Calculated properties

compound & case & functional & remark & ΔE$_{bulk}$ of the parent phase relative to the m-phase (P21/c) [meV per cation] \\
\hline
a free-standing (001) film of 8 cation layers cut from polar orthorhombic (Pca21) Hf0.5Zr0.5O2 & polar axis c, Hf and Zr in alternate planes, with 2 H2O taken up on each face per 26 Å² cell, faces named by its polarization as cut & r2SCAN on r2SCAN+rVV10 geometries & not checked against measurements & 55.3 \\
free-standing (001) slab of polar orthorhombic (Pca21) ZrO$_2$ with 8 cation layers & polar axis: c, cell area: 27 Å², H$_2$O uptake: 2 per face per cell, face labels: as-cut polarization & one-shot HSE06 on r2SCAN+rVV10 orbitals and geometries & not checked against measurements & 62.4 \\
free-standing (101) slab of polar orthorhombic (Pca21) HfO$_2$ with 8 cation layers & polar along c, each face carrying 1 H$_2$O per 36 Å² surface cell & one-shot HSE06 on r2SCAN+rVV10 orbitals and geometries & not checked against measurements & 71.9 \\